First-principles data

According to DFT-r2SCAN, trigonal CoAgCu(11-20) [#156] (film thickness 4.0 Å) (remark: not the ground state) has a density of states within about 0.2 eV of the Fermi level of 0.451 states/eV per atom, a spin polarisation near the Fermi level of -44.63 % and a largest spin moment on one atom of 2.083 μB.

At the DFT-PBE level, the (110) surface of RuNiAl2 [P4/mmm] (8.5 Å film) shows a density of states within about 0.2 eV of the Fermi level of 0.544 states/eV per atom.

At the DFT (LDA) level, tetragonal LaAlGe(110) [#109] (film thickness 6.2 Å) shows a density of states within about 0.2 eV of the Fermi level of 0.427 states/eV per atom.

According to DFT-PBE, orthorhombic WGeSi(010) [#63] (film thickness 8.1 Å) has a density of states within about 0.2 eV of the Fermi level of 0.601 states/eV per atom.

At the DFT-PBE level, tetragonal Ti2MnCo(110) [#123] (film thickness 8.4 Å) shows a density of states within about 0.2 eV of the Fermi level of 0.826 states/eV per atom, a spin polarisation near the Fermi level of -37.31 % and a largest spin moment on one atom of 2.083 μB.

At the DFT-r2SCAN level, orthorhombic CoWP(001) [#62] (film thickness 6.7 Å) shows a density of states within about 0.2 eV of the Fermi level of 0.602 states/eV per atom.

According to PW91, the (100) surface of LaCuSbO [P4/nmm] (8.2 Å film) has a density of states within about 0.2 eV of the Fermi level of 0.369 states/eV per atom.

According to DFT-PBE, rhombohedral InGaBi2(11-20) [#166] (film thickness 6.4 Å) (remark: doubtful) has a density of states within about 0.2 eV of the Fermi level of 0.549 states/eV per atom.

At the r²SCAN+rVV10 level, marcasite-type CuSe2(100) (film thickness 15.0 Å) shows a density of states within about 0.2 eV of the Fermi level of 0.439 states/eV per atom.

At the DFT-PBEsol level, orthorhombic TaNbN2(100) [#44] (film thickness 5.9 Å) shows a density of states within about 0.2 eV of the Fermi level of 0.620 states/eV per atom.

According to DFT-PBE, the (11-20) surface of Ta2CAl [R-3m] (6.2 Å film) has a density of states within about 0.2 eV of the Fermi level of 0.506 states/eV per atom.

At the DFT-PBE level, a (100) film of TaW (about 11 Å thick, with Ru for the outermost W) shows a density of states within about 0.2 eV of the Fermi level of 0.856 states/eV per atom.

According to DFT-PBE, trigonal TiWC [#156] has a density of states within about 0.2 eV of the Fermi level of 0.328 states/eV per atom, a mean Fermi velocity of 2.194 10⁵ m/s, a shear modulus (Hill average) of 123.3 GPa, a Young's modulus (Hill average) of 316.2 GPa, an elastic constant C11 of 447.6 GPa and an elastic constant C12 of 159.6 GPa.

At the PBE+D3(BJ) level, bcc In(111) (film thickness 14.3 Å) (remark: doubtful) shows a density of states within about 0.2 eV of the Fermi level of 0.428 states/eV per atom.

At the DFT-PBE level, a (110)-oriented film of TiAl (thickness ≈ 8 Å, indexed as {100} in the underlying cubic cell, Ga substituted for the outermost Al) shows a density of states within about 0.2 eV of the Fermi level of 0.973 states/eV per atom, a spin polarisation near the Fermi level of 3.95 % and a largest spin moment on one atom of 0.426 μB.

According to DFT-PBEsol, a (001)-oriented film of MoCo2B4 (thickness ~12 Å, Ru replacing the outermost Co atoms) has a density of states within about 0.2 eV of the Fermi level of 0.340 states/eV per atom.